{"compound": "CuPdScGe2", "space_group": "I-4m2, no. 119", "system": "-1.2% biaxial strain in the (001) plane", "method": "r2SCAN", "unit cell dimension a [angstrom]": 3.889, "lattice constant c [angstrom]": 10.72, "crystal density [g/cm3]": 7.379, "mean nearest-neighbour distance [angstrom]": 2.527, "minimum distance from Ge to its nearest neighbors [angstrom]": 2.367, "distance from Ge to its farthest first-shell neighbor [angstrom]": 2.454}
{"compound": "Ga2Al2P2AsSb", "space_group": "Pmm2, no. 25", "method": "HSE06", "volume [Å³/atom]": 23.0}
{"compound": "HfGaAl", "space_group": "Pmma", "method": "r2SCAN+SOC", "ΔEf [eV/atom]": -0.37}
{"compound": "L21 SnRu2Zr", "system": "-0.5% biaxial strain in the (001) plane", "method": "HISS", "remark": "without LO-TO splitting", "highest phonon wavenumber at q = 0 (without LO–TO splitting) [cm-1]": 239}